Computed values

HSE06 on r²SCAN geometries run on low-density amorphous InGaZnO4 (5.24 g/cm³), H atom (neighbours Zn at 1.68 Å (which has 3 O), Ga at 1.69 Å (4 O); nearest O at 2.33 and 2.41 Å) at an O vacancy with one H 2.5 Å away (charge 0; as H on metal; the missing O was bonded to 1 In, 1 Ga and 1 Zn; the metals nearest to the vacant site are In at 2.0 Å, Zn at 2.2 Å, In at 2.6 Å, Ga at 3.1 Å and Zn at 3.1 Å) (remark: a learned potential made the glass; this form is never the stable one in HSE06) finished: net s spin on the atom (in its PAW sphere) = 0.008 electrons
r²SCAN run on non-crystalline Ga-Zn oxide of metal composition Ga:Zn = 1:2, O atom (neighbours Ga at 1.87 Å (which has 3 O), Zn at 1.92 Å (4 O), Zn at 2.02 Å (4 O), Zn at 2.17 Å (5 O); 3.15 Å from the defect) at an O vacancy holding one H (charge 0; as H on metal; the missing O was bonded to 2 Ga and 1 Zn; nearest metals Ga at 1.7 Å, Ga at 2.0 Å, Zn at 2.1 Å, Zn at 2.5 Å and Zn at 3.4 Å) (remark: a learned potential made the glass; this form is never the stable one in HSE06) finished: net s spin on the atom (in its PAW sphere) = 0.005 electrons, net p spin on the atom (in its PAW sphere) = 0.042 electrons
LAK on r²SCAN geometries run on non-crystalline Ga-Zn oxide of metal composition Ga:Zn = 2:1, Ga atom (neighbours O at 1.81, 1.83, 1.90 and 1.99 Å; nearest metal Zn at 2.73 Å; 4.68 Å from the defect) at an O vacancy (charge +1; the missing O was bonded to 2 Ga and 1 Zn; nearest metals Ga at 1.8 Å, Zn at 1.9 Å, Ga at 2.2 Å, Ga at 2.7 Å and Zn at 3.3 Å) (remark: a learned potential made the glass; this form is never the stable one in HSE06) finished: net s spin on the atom (in its PAW sphere) = 0.003 electrons, net p spin on the atom (in its PAW sphere) = 0.003 electrons, net d spin on the atom (in its PAW sphere) = 0.001 electrons